{"compound": "wurtzite GaN", "space_group": "P6_3mc, #186", "system": "complex of a lithium-on-gallium substitution and an aluminum-on-gallium substitution, charge -1, spin 1/2, about C1 symmetry, nucleus: Ga with 4 N at 1.93 to 1.97 Å, 1.94 Å from the atom with the most spin", "method": "hybrid DFT (HSE06)", "remark": "the isotropic part lacks core polarization", "principal value of A(⁶⁹Ga) closest to zero [MHz]": -93.1, "gallium-69 hyperfine parameter along the principal axis of second-strongest coupling [MHz]": -93.6, "principal value of A(⁶⁹Ga) with the greatest magnitude [MHz]": -94.5}
{"compound": "zinc-blende GaP", "space_group": "F-43m", "system": "Mg on Ga's site next to O on P's site, charge -1, spin 1/2, about Cs symmetry, nucleus: Ga with 3 P at 2.36 to 2.38 Å, with the most spin", "method": "hybrid DFT (HSE06)", "remark": "the isotropic part lacks core polarization", "principal value of A(⁶⁹Ga) closest to zero [MHz]": 1848, "gallium-69 hyperfine parameter along the principal axis of second-strongest coupling [MHz]": 1851, "principal value of A(⁶⁹Ga) with the greatest magnitude [MHz]": 2109}
{"compound": "beta-Ga2O3", "space_group": "C2/m, #12", "system": "complex of a zinc-on-gallium substitution and a hafnium-on-gallium substitution, charge +1, spin 1/2, on the Ga site with 4 O at a mean 1.84 Å and the Ga site with 6 O at a mean 2.00 Å, about C1 symmetry, nucleus: Ga with 4 O at 1.83 to 1.88 Å, 3.26 Å from the atom with the most spin", "method": "hybrid DFT (HSE06)", "remark": "the isotropic part lacks core polarization", "principal value of A(⁶⁹Ga) closest to zero [MHz]": -29.3, "gallium-69 hyperfine parameter along the principal axis of second-strongest coupling [MHz]": -30.4, "principal value of A(⁶⁹Ga) with the greatest magnitude [MHz]": -31.2}
{"compound": "zinc-blende AsGa", "space_group": "F-43m, #216", "system": "complex of the arsenic vacancy and a beryllium-on-gallium substitution, charge +1, spin 1/2, about Cs symmetry, nucleus: Ga with 3 As at 2.40 to 2.41 Å, 4.22 Å from the atom with the most spin, mean of 2 alike", "method": "hybrid DFT (HSE06)", "remark": "this charge is never the stable one; the isotropic part lacks core polarization", "principal value of A(⁶⁹Ga) closest to zero [MHz]": 5.86, "gallium-69 hyperfine parameter along the principal axis of second-strongest coupling [MHz]": 6.16, "principal value of A(⁶⁹Ga) with the greatest magnitude [MHz]": 48.1}
{"compound": "wurtzite AlN", "space_group": "P63mc", "system": "Ga on Al's site next to Y on Al's site, charge +1, spin 1/2, about C1 symmetry, nucleus: Ga with 4 N at 1.90 to 1.97 Å, part of the defect, 1.97 Å from the atom with the most spin", "method": "hybrid DFT (HSE06)", "remark": "the isotropic part lacks core polarization", "principal value of A(⁶⁹Ga) closest to zero [MHz]": -90.0, "gallium-69 hyperfine parameter along the principal axis of second-strongest coupling [MHz]": -97.0, "principal value of A(⁶⁹Ga) with the greatest magnitude [MHz]": -98.9}
{"compound": "alpha-quartz SiO2", "space_group": "P3221", "system": "Ga on Si's site next to Mg on Si's site, charge 0, spin 1/2, about C1 symmetry, nucleus: Ga with 4 O at 1.74 to 2.21 Å, part of the defect, 3.55 Å from the atom with the most spin", "method": "hybrid DFT (HSE06)", "remark": "the isotropic part lacks core polarization", "principal value of A(⁶⁹Ga) closest to zero [MHz]": 0.19, "gallium-69 hyperfine parameter along the principal axis of second-strongest coupling [MHz]": -0.80, "principal value of A(⁶⁹Ga) with the greatest magnitude [MHz]": -0.80}